oxygen vacancy with an added hydrogen atom near the interface of monoclinic HfO<sub>2</sub>(001) deposited on amorphous SiO<sub>2</sub>, 2.0 Å into the a-SiO<sub>2</sub> from interface 1 / TASK (remark: one site in one model; shallow levels aren't counted; the passivant doesn't stay bonded at the defect; includes a wider rearrangement of the stack) / thermodynamically stable charge state at E<sub>F</sub> = E<sub>VBM</sub> of monoclinic HfO<sub>2</sub> 3 e / charge state of lowest formation energy, Fermi level at the CBM of monoclinic HfO<sub>2</sub> -1 e